First-principles data

* YTi2O5 (Pmn21): r²SCAN+U ρ 4.30 g cm⁻³, decomposition energy (negative if stable) 71 meV atom⁻¹
* FeNi5 (C2/m): r²SCAN ρ 9.01 g cm⁻³, decomposition energy (negative if stable) 41 meV atom⁻¹, atomization energy per atom 4.70 eV atom⁻¹, total DOS at the Fermi energy 0.87 per eV per atom
* YI3 (R-3): r²SCAN+rVV10 ρ 4.62 g cm⁻³, decomposition energy (negative if stable) -213 meV atom⁻¹, atomization energy per atom 3.80 eV atom⁻¹ [experiment: density = 4.62 g/cm³ (trigonal), cohesive energy = 3.46 eV per atom (heats of formation)]
* ThFe4Co (P-6m2): r²SCAN ρ 9.39 g cm⁻³, decomposition energy (negative if stable) 64 meV atom⁻¹, atomization energy per atom 4.91 eV atom⁻¹, total DOS at the Fermi energy 0.63 per eV per atom
* Ni8PdS8 (Fm-3m): r²SCAN ρ 5.34 g cm⁻³, decomposition energy (negative if stable) 23 meV atom⁻¹, atomization energy per atom 4.27 eV atom⁻¹, total DOS at the Fermi energy 0.90 per eV per atom
* HT-LiCoO2, no spin: r²SCAN ρ 5.12 g cm⁻³, atomization energy per atom 4.75 eV atom⁻¹ [experiment: LiCoO2 (layered, R-3m): density = 5.1 g/cm³ (theoretical density)]
* OsAsTe (P21/c): r²SCAN ρ 10.83 g cm⁻³, decomposition energy (negative if stable) 143 meV atom⁻¹, atomization energy per atom 4.55 eV atom⁻¹ [experiment: density = 10.99 g/cm³ (arsenopyrite type, 298 K, X-ray density)]
* ordered GaTe0.25Se0.75 (P63mc): r²SCAN+rVV10 ρ 5.14 g cm⁻³, decomposition energy (negative if stable) 25 meV atom⁻¹, atomization energy per atom 3.42 eV atom⁻¹
* Ti3IrN (Cmcm): GGA-PBEsol ρ 8.84 g cm⁻³, decomposition energy (negative if stable) -13 meV atom⁻¹, total DOS at the Fermi energy 0.44 per eV per atom
* V5As3 (P63/mcm): r²SCAN ρ 6.98 g cm⁻³, decomposition energy (negative if stable) 107 meV atom⁻¹, atomization energy per atom 4.49 eV atom⁻¹, total DOS at the Fermi energy 0.62 per eV per atom
* Ba2NH (R-3m): r²SCAN ρ 5.01 g cm⁻³, decomposition energy (negative if stable) 13 meV atom⁻¹, atomization energy per atom 3.47 eV atom⁻¹
* Mn2Pd3 (Cmcm): r²SCAN ρ 9.63 g cm⁻³, decomposition energy (negative if stable) 16 meV atom⁻¹, atomization energy per atom 4.23 eV atom⁻¹, total DOS at the Fermi energy 0.30 per eV per atom
* TaGe (P213): r²SCAN ρ 12.63 g cm⁻³, decomposition energy (negative if stable) 18 meV atom⁻¹, atomization energy per atom 6.23 eV atom⁻¹, total DOS at the Fermi energy 0.31 per eV per atom
* Y3Ni2Si2 (Immm): r²SCAN ρ 5.19 g cm⁻³, decomposition energy (negative if stable) 25 meV atom⁻¹, total DOS at the Fermi energy 0.59 per eV per atom
* paratellurite (TeO2): r²SCAN ρ 5.86 g cm⁻³, atomization energy per atom 3.71 eV atom⁻¹ [experiment: density = 5.9 g/cm³ (paratellurite, single crystal, 293 K), cohesive energy = 3.57 eV per atom (heats of formation)]
* BaRh12Si6 (R-3m): r²SCAN ρ 8.75 g cm⁻³, decomposition energy (negative if stable) -24 meV atom⁻¹, atomization energy per atom 5.79 eV atom⁻¹, total DOS at the Fermi energy 0.51 per eV per atom
* KNa2BO3 (Pmmn): r²SCAN ρ 2.58 g cm⁻³, decomposition energy (negative if stable) -20 meV atom⁻¹, atomization energy per atom 4.68 eV atom⁻¹
* CuGaSnSe4 (I-4): r²SCAN+rVV10 ρ 5.49 g cm⁻³, decomposition energy (negative if stable) 12 meV atom⁻¹, atomization energy per atom 3.56 eV atom⁻¹ [experiment: CuGaSnSe4 (tetragonal): density = 5.42 g/cm³ (calculated from X-ray cell)]
* Mg2(BO3)F (Pnma): r²SCAN+rVV10 ρ 3.12 g cm⁻³, decomposition energy (negative if stable) 4 meV atom⁻¹, atomization energy per atom 5.91 eV atom⁻¹
* LiAl5S8 (P-42m): r²SCAN ρ 2.23 g cm⁻³, decomposition energy (negative if stable) 12 meV atom⁻¹, atomization energy per atom 4.38 eV atom⁻¹ [experiment: Li0.5Al2.5S4 (alloy, spinel, Fd-3m): density = 2.65 g/cm³ (X-ray density)]
* ZrFeSi (Pnma): r²SCAN ρ 6.29 g cm⁻³, decomposition energy (negative if stable) -41 meV atom⁻¹, atomization energy per atom 5.71 eV atom⁻¹, total DOS at the Fermi energy 0.25 per eV per atom
* Zr5TiN6 (C2/m): r²SCAN ρ 6.97 g cm⁻³, decomposition energy (negative if stable) 44 meV atom⁻¹, atomization energy per atom 7.06 eV atom⁻¹, total DOS at the Fermi energy 0.36 per eV per atom
* Ca3Ag3Al8 (Immm): r²SCAN ρ 3.88 g cm⁻³, decomposition energy (negative if stable) 30 meV atom⁻¹, atomization energy per atom 3.40 eV atom⁻¹, total DOS at the Fermi energy 0.26 per eV per atom
* FeCoAl2 (P4/mmm): r²SCAN ρ 5.97 g cm⁻³, decomposition energy (negative if stable) 44 meV atom⁻¹, atomization energy per atom 4.49 eV atom⁻¹, total DOS at the Fermi energy 0.44 per eV per atom
* ScHBr2 (Immm): r²SCAN ρ 3.42 g cm⁻³, decomposition energy (negative if stable) 98 meV atom⁻¹, atomization energy per atom 3.67 eV atom⁻¹
* Y2OsGa3 (Cm): r²SCAN ρ 8.04 g cm⁻³, decomposition energy (negative if stable) 87 meV atom⁻¹, atomization energy per atom 4.73 eV atom⁻¹, total DOS at the Fermi energy 0.58 per eV per atom
* BeMoO4 (I-4): r²SCAN ρ 2.45 g cm⁻³, decomposition energy (negative if stable) 13 meV atom⁻¹, atomization energy per atom 5.82 eV atom⁻¹
* V2MoSnH (Ama2): r²SCAN ρ 8.22 g cm⁻³, decomposition energy (negative if stable) 47 meV atom⁻¹, atomization energy per atom 4.24 eV atom⁻¹, total DOS at the Fermi energy 0.50 per eV per atom
* Ag6CdF12 (R-3): r²SCAN ρ 5.80 g cm⁻³, decomposition energy (negative if stable) 37 meV atom⁻¹, atomization energy per atom 2.94 eV atom⁻¹, total DOS at the Fermi energy 0.36 per eV per atom
* ordered CuGaSe1.5S0.5 (C2): r²SCAN ρ 5.30 g cm⁻³, decomposition energy (negative if stable) 4 meV atom⁻¹, atomization energy per atom 3.61 eV atom⁻¹
* Ta3V7Si6 (P-62m): r²SCAN ρ 7.97 g cm⁻³, decomposition energy (negative if stable) 21 meV atom⁻¹, atomization energy per atom 5.91 eV atom⁻¹, total DOS at the Fermi energy 0.54 per eV per atom
* YSc3O6 (Ia-3): r²SCAN ρ 4.21 g cm⁻³, decomposition energy (negative if stable) 33 meV atom⁻¹, atomization energy per atom 7.15 eV atom⁻¹